First-principles data

antiparallel bilayer of H-WTe2 in AbA CbC stacking, anion positions in capital letters, lowest atomic plane first by DFT-LDA (remark: not checked against measurements) -> E − E(AbA BaB) 65.71 meV per unit cell, spacing of the atomic planes bounding the van der Waals gap 3.603 Å, ω<sub>shear</sub> (rigid layers) 6.9 cm⁻¹, layer-breathing mode (LBM) frequency for rigid layers 18.2 cm⁻¹
bilayer of H-WSTe (Te-W-S from the bottom) on H-WSTe (S-W-Te from the bottom) in AbA AcA stacking, anion positions in capital letters, lowest atomic plane first by rev-vdW-DF2 (remark: not checked against measurements; sensitive to the choice of valence shells) -> E − E(AbA BaB) 87.12 meV per unit cell, spacing of the atomic planes bounding the van der Waals gap 4.132 Å
bilayer of H-MoSTe (S-Mo-Te from the bottom) on H-MoSTe (Te-Mo-S from the bottom) in AbA CbC stacking, anion positions in capital letters, lowest atomic plane first by optB86b-vdW (remark: not checked against measurements; sensitive to the choice of valence shells) -> E − E(AbA BaB) -8.93 meV per unit cell, spacing of the atomic planes bounding the van der Waals gap 2.889 Å